First-principles data

Crystal  Symmetry  System  Theory  Remark  Result
reaction Ta((CH3)3CN)(N(CH3)2)* → Ta((CH3)3CN)* + N(CH3)2* on Al-terminated Al3Ta(110)  -  -  r2SCAN+rVV10//rev-vdW-DF2  this method puts whole depositions too far uphill  energy of reaction with all species adsorbed separately 0.82 eV
surface reaction BC(ads) → B(ads) + C(ads) on NiSi2(111) with Si termination  -  -  optB88-vdW//rev-vdW-DF2  not checked against measurements  energy of reaction with all species adsorbed separately 1.48 eV
(101)-oriented α-cristobalite SiO2 with single ≡Si–OH groups at a surface concentration of 4.9 nm⁻²  -  reaction O-[C3H9Si]* + MoO2Cl2 → O-MoOCl2(O[C3H9Si])* at a full inhibitor layer of (dimethylamino)trimethylsilane (bound by SiMe3(NMe2) + H* → SiC3H9* + C2H7N; 2.5 per nm²), less one molecule per cell,, 1.63 nm² cell  r2SCAN+rVV10  -  net Bader charge of the reacting Si atom at the TS 2.99 e; net Bader charge of the reacting Mo atom at the TS 2.58 e
breakdown of Mo(C6H6)(CO)3 already adsorbed on molybdenum (110) into Mo(C6H6)(CO)2* and CO*  -  -  RPBE//rev-vdW-DF2  this method puts whole depositions too far uphill  energy of reaction with all species adsorbed separately -0.39 eV
LaNi5P3  Cmcm, #63  r2SCAN structure, axes a < c < b  LAK  -  average Fermi velocity 2.52 ×10⁵ m/s
Nb,N-codoped polar orthorhombic Hf0.5Zr0.5O2 (Pca2₁) with Nb on 12.5% of cation sites and N on 6.25% of anion sites  -  stress-free, one quasi-random Hf14Zr14Nb4O60N4 cell, single domain, axis 1 the long one and 3 along the polarization as counted from fluorite  LDA  not checked against measurements  elastic stiffness coefficient c11 (Voigt notation) 418 GPa; elastic stiffness coefficient c22 (Voigt notation) 411 GPa; elastic stiffness coefficient c33 (Voigt notation) 402 GPa; elastic stiffness coefficient c23 (Voigt notation) 143 GPa; elastic stiffness coefficient c13 (Voigt notation) 133 GPa; elastic stiffness coefficient c12 (Voigt notation) 167 GPa
As + As system (two neutral atoms in free space)  -  lowest electronic state found, relative to the separate atoms  scalar-relativistic MP2  not checked against measurements  interaction energy at a separation of 0.7 Å 555.3 eV; interaction energy at a separation of 0.8 Å 313.9 eV; interaction energy at a separation of 0.9 Å 186.3 eV; interaction energy at a separation of 1 Å 115.1 eV; interaction energy at a separation of 1.1 Å 72.66 eV; interaction energy at a separation of 1.2 Å 45.83 eV
a single Co adatom on Si(111), with one H on each top Si atom  -  -  r2SCAN+rVV10  this method missed its lab check on metal adatoms; the adatom is metastable, as it's lower once it enters or rearranges the surface; it lies within the top layers, so is no ordinary adatom  adatom adsorption energy, E_ads = E(slab+atom) − E(slab) − E(atom) -3.112 eV